Simulation summary

ordered ZnSe0.25S0.75 [P-43m] was studied in LDA, where its incompressibility equals 83 GPa.
Within PBE0@PBE, BaSrBi4O12 [P2/m] (on the lattice of BaSrSb4O12) is found to have a calculated direct gap E_g,dir of 4.318 eV.
Al4Sb3As [P-43m] was studied in PBEsol, where its mean atomic volume equals 27.6 Å³/atom.
MoVSi2 [Cmmm] was studied in PET-OMat-S (machine-learned potential) (remark: without LO-TO splitting), where its ω_max(Γ) equals 404 cm⁻¹.
GeSi2O6 [C222] (at 9 gigapascals) was studied in rigid-ion Morse (force field), where its mean atomic volume equals 14.0 Å³/atom.
Within PBEsol, Ge2SiN4 [Cc] (applied [010]–[001] shear of +3.38%) is found to have an energy relative to the unstrained structure of 3.676 meV atom⁻¹ and a shearing stress (τ) of 3.262 GPa.
D022 Ni3Ta was studied in r2SCAN, where its density of electronic states g(E) within roughly 0.2 eV on either side of the Fermi level equals 0.356 states/eV per atom and its Fermi velocity averaged over the Fermi surface equals 4.609 10⁵ m/s.
Within PBE, PdCo2Fe3 [P-3m1] is found to have a density of electronic states g(E) within roughly 0.2 eV on either side of the Fermi level of 1.076 states/eV per atom, a spin polarisation in the vicinity of the Fermi level of -74.60 % and a maximum atom-resolved spin moment of 2.849 μ_B.